At the r2SCAN+rVV10 level, SiF2 on an otherwise clean Co(0001) surface (non-dissociative adsorption, θ = 1.19 nm⁻²) (remark: a lower site may have been missed) shows a shortest bond from adsorbate Si to surface Co of 2.25 Å and a largest Si-F bond length change upon adsorption of -0.003 Å. According to rev-vdW-DF2, SiH3SiH2/CoSi2(111) (Si termination, SiCl precoverage 5.4 nm⁻²) (A = 1.12 nm²) has a shortest Si–Co bond length between adsorbate and surface of 2.36 Å, a shortest bond between an Si atom of the adsorbate and an Si atom of the surface of 2.79 Å, a longest Si-H bond length in the adsorbate of 1.51 Å and a Si-Si bond length of the adsorbed species of 2.38 Å. According to rev-vdW-DF2, SiHCl2 adsorbed on the Co/Si-terminated CoSi(100) surface has a shortest Si–Co bond length between adsorbate and surface of 2.23 Å, a shortest bond between an Si atom of the adsorbate and an Si atom of the surface of 2.78 Å, a shortest H–Co bond length between adsorbate and surface of 1.59 Å, a shortest Cl–Co bond length between adsorbate and surface of 2.46 Å, a longest Cl-Si bond length in the adsorbate of 2.25 Å and an internal Si-H bond length of the adsorbate of 1.74 Å.